Simulation summary

Calculations on the Te_{Se} defect in tetragonal Ba₄In₂Se₅Te₂ [P4/mbm] (site 8k at 0.34 0.84 0.2) with r²SCAN+rVV10 with HSE06 band edges (remark: further charges may be stable) yield an emission FWHM at 300 K for electron capture in charge state +1 of 0.37 eV.

With r²SCAN with HSE06 band edges, we obtain for the Al_{Mg} defect in monoclinic Mg₆S₅Se [C2/m] (site 8j at 0.24 0.33 0.75) an emission linewidth at 300 K for hole capture by the 0 charge state of 0.45 eV.

With r²SCAN with HSE06 band edges, we obtain for the F_{O} defect in rhombohedral La₆MoO₁₂ [R3̄] (site 18f at 0.04 0.18 0.89) (remark: further charges may be stable) an emission linewidth at 300 K for hole capture by the 0 charge state of 0.64 eV.

Calculations on Y on Ge's site in pyrochlore Y2Ge2O7 [Fd-3m] with r²SCAN with HSE06 band edges (remark: further charges may be stable) yield an emission FWHM at 300 K for electron capture in charge state 0 of 0.71 eV.

Calculations on Al on B's site in B [Pnnm] (site 4g at 0.33 0.98 0) with r²SCAN with HSE06 band edges yield an emission FWHM at 300 K for electron capture in charge state +1 of 0.33 eV.

Calculations on the Mo_{Al} defect in YAG (yttrium aluminum garnet) (site 16a at 0 0 0) with HSE yield an emission linewidth at 300 K for hole capture by the 0 charge state of 0.73 eV.

With HSE, we obtain for the Teᵢ defect in cubic ordered Cd₀.₇₅Zn₀.₂₅Te [P4̄3m] an emission FWHM at 300 K for electron capture in charge state +1 of 0.23 eV.

Calculations on the V_{P} defect in tetragonal ordered ZnGe₀.₅Si₀.₅P₂ [I4̄] with r²SCAN with HSE06 band edges yield an emission FWHM at 300 K for electron capture in charge state +1 of 0.26 eV.